First-principles data

DFT-HSE06 run on Zn3Se2Te (Imm2), Se-site As, substituted fraction x = 1/10 finished: calculated largest gap near E_F = 1.987 eV, calculated energy gap between occupied and unoccupied states = 0.000 eV
HSE12s run on YHfSb(001) surface (P4/nmm), film 8.1 angstroms in thickness (remark: doubtful: it includes the strain energy of another functional's geometry) finished: γ_surf = 0.9 J/m²